Q: What does r²SCAN+rVV10 give for a surface Ir atom (bonded to H and 9 Ir, and to Si of the adsorbate; 0.2 Å above the adsorbate-free surface's top heavy atom) beside reacted SiH2 (split into SiH (on Ir) and H (on Ir)) on bare Ir(111) (coverage 0.98 per nm²) (remark: other products may be lower)?
A: The r(Ir-H) is 1.60 Å, the shortest Ir-Ir bond distance is 2.68 Å, the largest bonded Ir–Ir distance is 2.87 Å and the substrate–adsorbate bond distance d(Ir–Si) is 2.36 Å.